LiYTe2 [No. 164]; r²SCAN+rVV10; E_f -1.53 eV atom⁻¹
Ac2ThN2H4 [No. 119]; r²SCANh; E_f -1.11 eV atom⁻¹
RbYTe2 [P63/mmc]; r²SCAN+rVV10; E_f -1.66 eV atom⁻¹
DyIrSb [No. 62]; GGA-PBE; E_f -0.88 eV atom⁻¹
Rb2Tl2In [No. 42]; r²SCAN+rVV10; E_f -0.18 eV atom⁻¹
Na2LiAlH6 [P21/c]; GGA-PBEsol; E_f -0.25 eV atom⁻¹
TiMo2C2 [No. 62]; GGA-PBEsol; E_f -0.50 eV atom⁻¹
Pt3Se2Br2 [No. 71]; r²SCAN+rVV10; E_f -0.33 eV atom⁻¹
MnWI5 [Ama2]; r²SCAN+U+rVV10; E_f -0.45 eV atom⁻¹
Ru2SiB2 [No. 139]; r²SCAN; E_f -0.46 eV atom⁻¹
Ga3IrSe3 [No. 160]; r²SCAN+rVV10; E_f -0.52 eV atom⁻¹
BaTe2 [No. 140]; r²SCAN; E_f -1.43 eV atom⁻¹